First-principles data

When holes in C8H8CaO8 (space group P-1) is calculated with HSE06 + spin-orbit coupling (remark: The holes are so heavy that they may hop rather than move in bands, which the calculation assumes), the Seebeck coefficient at 600 K (doping 1e+18 per cm³) is 750 μV/K, the Seebeck coefficient at 600 K (doping 1e+19 per cm³) is 551 μV/K, the Seebeck coefficient at 600 K (doping 1e+20 per cm³) is 352 μV/K and the Seebeck coefficient at 600 K (doping 1e+21 per cm³) is 145 μV/K.
We ran r2SCAN + spin-orbit coupling on n-type carriers in trigonal potassium sulfite (K₂SO₃) (space group P3̄m1) and found that its Seebeck coefficient at 600 K (doping 1e+18 per cm³) is -753 μV/K, its Seebeck coefficient at 600 K (doping 1e+19 per cm³) is -555 μV/K, its Seebeck coefficient at 600 K (doping 1e+20 per cm³) is -358 μV/K and its Seebeck coefficient at 600 K (doping 1e+21 per cm³) is -170 μV/K.
We ran HSE06 + spin-orbit coupling on holes in Rb2AgVS4 (space group Fddd) and found that its Seebeck coefficient at 600 K (doping 1e+18 per cm³) is 712 μV/K, its Seebeck coefficient at 600 K (doping 1e+19 per cm³) is 514 μV/K, its Seebeck coefficient at 600 K (doping 1e+20 per cm³) is 318 μV/K and its Seebeck coefficient at 600 K (doping 1e+21 per cm³) is 141 μV/K.
We ran r2SCAN + spin-orbit coupling on n-type carriers in monoclinic NaCaSiO₃(OH) (space group P2₁) and found that its Seebeck coefficient at 600 K (doping 1e+18 per cm³) is -487 μV/K, its Seebeck coefficient at 600 K (doping 1e+19 per cm³) is -292 μV/K and its Seebeck coefficient at 600 K (doping 1e+20 per cm³) is -120 μV/K.
When hole carriers in rhombohedral K₂PbBe₂F₈ (space group R3̄m) is calculated with HSE06 + spin-orbit coupling, the Seebeck coefficient at 600 K (doping 1e+18 per cm³) is 816 μV/K, the Seebeck coefficient at 600 K (doping 1e+19 per cm³) is 618 μV/K, the Seebeck coefficient at 600 K (doping 1e+20 per cm³) is 419 μV/K and the Seebeck coefficient at 600 K (doping 1e+21 per cm³) is 217 μV/K.
When hole carriers in hexagonal La₃TiAs₅ (space group P6₃/mcm) is calculated with r2SCAN + spin-orbit coupling (remark: The undoped crystal's own electrons and holes change the coefficient by 10 μV/K or more up to 10²¹ per cm³ at 300 K, up to 10²¹ at 600 K and up to 10²¹ at 900 K, and the second set's often at heavier doping and lower temperature too. Those values hang on the overlap, and on giving electrons and holes the same relaxation time. r2SCAN can close a real gap. HSE06 gives these bands no gap), the Seebeck coefficient at 600 K (doping 1e+18 per cm³) is 22 μV/K, the Seebeck coefficient at 600 K (doping 1e+19 per cm³) is 22 μV/K, the Seebeck coefficient at 600 K (doping 1e+20 per cm³) is 22 μV/K and the Seebeck coefficient at 600 K (doping 1e+21 per cm³) is 16 μV/K.
We ran HSE06 + spin-orbit coupling on electrons in Au2P3 (space group C2/m) and found that its Seebeck coefficient at 600 K (doping 1e+18 per cm³) is -19 μV/K, its Seebeck coefficient at 600 K (doping 1e+19 per cm³) is -42 μV/K and its Seebeck coefficient at 600 K (doping 1e+20 per cm³) is -52 μV/K.
We ran HSE06 + spin-orbit coupling on hole carriers in orthorhombic sodium magnesium hydride (NaMgH₃) (space group Pnma) and found that its Seebeck coefficient at 600 K (doping 1e+18 per cm³) is 640 μV/K, its Seebeck coefficient at 600 K (doping 1e+19 per cm³) is 443 μV/K, its Seebeck coefficient at 600 K (doping 1e+20 per cm³) is 257 μV/K and its Seebeck coefficient at 600 K (doping 1e+21 per cm³) is 134 μV/K.
When n-type carriers in tetragonal Nb₂Co₂GaBi (space group I4̄2d) is calculated with r2SCAN + spin-orbit coupling (remark: The undoped crystal's own electrons and holes change the coefficient by 10 μV/K or more up to 10¹⁹ per cm³ at 900 K, and the second set's often at heavier doping and lower temperature too. Those values hang on the gap, and on giving electrons and holes the same relaxation time. HSE06 gives these bands a gap of 1.25 eV), the Seebeck coefficient at 600 K (doping 1e+18 per cm³) is -747 μV/K, the Seebeck coefficient at 600 K (doping 1e+19 per cm³) is -549 μV/K, the Seebeck coefficient at 600 K (doping 1e+20 per cm³) is -353 μV/K and the Seebeck coefficient at 600 K (doping 1e+21 per cm³) is -168 μV/K.
When hole carriers in orthorhombic BaAsF (space group Cmcm) is calculated with HSE06 + spin-orbit coupling, the Seebeck coefficient at 600 K (doping 1e+18 per cm³) is 0 μV/K, the Seebeck coefficient at 600 K (doping 1e+19 per cm³) is 0 μV/K, the Seebeck coefficient at 600 K (doping 1e+20 per cm³) is 0 μV/K and the Seebeck coefficient at 600 K (doping 1e+21 per cm³) is -2 μV/K.
We ran HSE06 + spin-orbit coupling on n-type carriers in orthorhombic In₂SiF₆ (space group Fmmm) and found that its Seebeck coefficient at 600 K (doping 1e+18 per cm³) is -612 μV/K, its Seebeck coefficient at 600 K (doping 1e+19 per cm³) is -414 μV/K, its Seebeck coefficient at 600 K (doping 1e+20 per cm³) is -224 μV/K and its Seebeck coefficient at 600 K (doping 1e+21 per cm³) is -78 μV/K.
We ran r2SCAN + spin-orbit coupling on hole carriers in orthorhombic cadmium sulfate (CdSO₄) (space group Cmcm) and found that its Seebeck coefficient at 600 K (doping 1e+18 per cm³) is 719 μV/K, its Seebeck coefficient at 600 K (doping 1e+19 per cm³) is 522 μV/K, its Seebeck coefficient at 600 K (doping 1e+20 per cm³) is 329 μV/K and its Seebeck coefficient at 600 K (doping 1e+21 per cm³) is 164 μV/K.